First-principles data

Within DFT (PBEsol), the band of the antisymmetric B-H stretch of BH2 bonded to two Si (one mode per cell) at the reacting site after the step BH3(g) + H* → BH2* + H2(g) (at a surface Si atom) on (2×1) phase of H-covered Si(001) (simulation cell of 2.4 nm²) (remark: the product may have lower forms) is found to have a harm. freq. of 2504 cm⁻¹.